Simulation summary

r2SCAN+U predicts that NiUO4 (space group Imma) has a maximum magnetic moment on an individual atom of 1.69 μ_B, a saturation magnetisation μ_0M_s of 0.00 T and an energy change from FM to the most stable non-FM ordering of -3 meV per magnetic atom.
HSE06 predicts that NiVO4 (space group C2/m) (remark: the magnetic order is undecided) has a maximum magnetic moment on an individual atom of 0.90 μ_B, a saturation magnetisation μ_0M_s of 0.18 T and an energy change from FM to the most stable non-FM ordering of -1 meV per magnetic atom.
r2SCAN gives Bi₅Ru₂O₁₂ (space group C2/m) a maximum magnetic moment on an individual atom of 1.24 μ_B, a saturation magnetisation μ_0M_s of 0.00 T and an energy change from FM to the most stable non-FM ordering of -76 meV per magnetic atom.
r2SCAN predicts that Fe₃RhAs₈ (space group P2/m) has a maximum magnetic moment on an individual atom of 0.97 μ_B, a saturation magnetisation μ_0M_s of 0.02 T, an absolute DOS spin polarization at EF of 10 % and an energy change from FM to the most stable non-FM ordering of -28 meV per magnetic atom.